Computed values

compound  space group  system  functional  remark  solute-vacancy binding energy (positive if they attract) [eV]
OsAl  Pm-3m  silicon diffusion by exchange with a vacancy, Al-site substitutional–vacancy pair, vacancy also on the Al site  optB86b-vdW on r²SCAN geometries  not checked against measurements; in the lowest pair an atom of Os has filled the Al vacancy and left its own site empty  0.00